{"formula": "Ba2ZnF6", "sg": "P-3m1, #164", "xc": "mBEEF", "E_form [eV atom⁻¹]": -3.63}
{"formula": "Ba2Mg2O2SeTe", "sg": "P3m1", "xc": "GGA-PBEsol", "E_form [eV atom⁻¹]": -2.04}
{"formula": "beta-BiAsO4", "xc": "r²SCAN", "E_form [eV atom⁻¹]": -1.43, "measured": "BiAsO4 (phase not stated): formation enthalpy -795.21 kJ/mol (298.15 K)"}
{"formula": "In2GaSb3", "sg": "P3m1, #156", "xc": "LDA", "E_form [eV atom⁻¹]": -0.07}
{"formula": "YRuZn", "sg": "P-6m2", "xc": "HSE", "remark": "doubtful: it includes the strain energy of another functional's geometry", "E_form [eV atom⁻¹]": -0.30}
{"formula": "Ag2ZnSiO4", "sg": "I-42m, #121", "xc": "r²SCAN", "E_form [eV atom⁻¹]": -1.58}
{"formula": "W2SnMoS8", "sg": "P3m1, #156", "xc": "r²SCAN+rVV10", "E_form [eV atom⁻¹]": -0.75}
{"formula": "TiPtS2Te2", "sg": "P3m1, #156", "xc": "HSE", "remark": "doubtful: it includes the strain energy of another functional's geometry", "E_form [eV atom⁻¹]": -0.82}
{"formula": "TaBrCl", "sg": "P3m1, #156", "xc": "HSE06+D3(BJ)", "remark": "doubtful: the cells may be in different spin or electronic states, so their differences needn't come from the stated change", "E_form [eV atom⁻¹]": -0.82}
{"formula": "Tl2GeS", "sg": "I-42d", "xc": "r²SCAN+SOC", "E_form [eV atom⁻¹]": 0.01}
{"formula": "In3GaAs4", "sg": "P-4m2, #115", "xc": "LDA", "E_form [eV atom⁻¹]": -0.22}
{"formula": "WPtNi2", "sg": "I-4m2", "xc": "r²SCAN+rVV10", "E_form [eV atom⁻¹]": -0.17}
{"formula": "Mg3Zn2S4Te", "sg": "P1, #1", "xc": "AM05", "E_form [eV atom⁻¹]": -0.97}
{"formula": "Au3Ag2In", "sg": "P-6m2", "xc": "PET-OMat-S (machine-learned potential)", "E_form [eV atom⁻¹]": 0.01}
{"formula": "In2AlBSb4", "sg": "Amm2, #38", "xc": "GGA-PBEsol", "E_form [eV atom⁻¹]": 0.18}
{"formula": "Ti2Nb2CN3", "sg": "Imm2, #44", "xc": "PET-OMat-S (machine-learned potential)", "E_form [eV atom⁻¹]": -1.21}
{"formula": "Y2Zr2Zn3Cd", "sg": "I4mm", "xc": "GGA-PBEsol", "E_form [eV atom⁻¹]": -0.26}
{"formula": "stannite Cu2CdSiTe4", "sg": "I-42m", "xc": "GGA-PBEsol", "E_form [eV atom⁻¹]": -0.13}
{"formula": "Ag3Ge", "sg": "Pm-3m, #221", "xc": "r²SCAN", "E_form [eV atom⁻¹]": 0.14}
{"formula": "ScAgSe2", "sg": "P-421m, #113", "xc": "r²SCAN", "E_form [eV atom⁻¹]": -1.25}
{"formula": "KLaIn2I6", "sg": "R3, #146", "xc": "PBEsol+D3(BJ)", "remark": "doubtful: it includes the strain energy of another functional's geometry", "E_form [eV atom⁻¹]": -1.31}
{"formula": "Hf2SnPtSe8", "sg": "P2/m, #10", "xc": "vdW-DF-cx", "remark": "doubtful: it includes the strain energy of another functional's geometry", "E_form [eV atom⁻¹]": -0.77}
{"formula": "HfZrAs2S2", "sg": "Imm2, #44", "xc": "GGA-PBEsol", "E_form [eV atom⁻¹]": -1.29}
{"formula": "Sn3Ge2C", "sg": "I-4m2", "xc": "HSE", "E_form [eV atom⁻¹]": 0.51}
{"formula": "SnZrSiGeO7", "sg": "P1", "xc": "GGA-PBEsol", "E_form [eV atom⁻¹]": -2.39}
{"formula": "MoPd2", "sg": "Cmcm, #63", "xc": "GGA-PBEsol", "E_form [eV atom⁻¹]": -0.14}
{"formula": "MoSiC2", "sg": "R3m", "xc": "RPA@r²SCAN", "E_form [eV atom⁻¹]": 0.32}
{"formula": "ZrScInAl", "sg": "I4/mmm, #139", "xc": "r²SCAN", "E_form [eV atom⁻¹]": -0.47}
{"formula": "K5BrI4", "sg": "I4/mmm, #139", "xc": "r²SCAN", "E_form [eV atom⁻¹]": -1.87}
{"formula": "Au3Zn", "sg": "P4/mmm", "xc": "LDA", "E_form [eV atom⁻¹]": -0.14}
{"formula": "BaIrSiO6", "sg": "P312, #149", "xc": "HSE", "E_form [eV atom⁻¹]": -1.87}
{"formula": "Ca2Cu3Sb", "sg": "R-3m, #166", "xc": "HSE", "remark": "doubtful: it includes the strain energy of another functional's geometry", "E_form [eV atom⁻¹]": -0.25}